Calculated properties

| formula | space group | case | functional | lattice constant a [Å] | b lattice parameter [Å] | c lattice constant [Å] | average distance from the dopant site to its 6 nearest neighbors [Å] | atomic volume change ΔΩ/Ω_0 [%] |
|---|---|---|---|---|---|---|---|---|
| monoclinic Hf2InTe4 | P2/m, No. 10 | point defect Ti_Hf (site 1 of 2), 1 of 8 replaced | r²SCAN | 6.926 | 4.010 | 8.556 | 2.848 | -0.550 |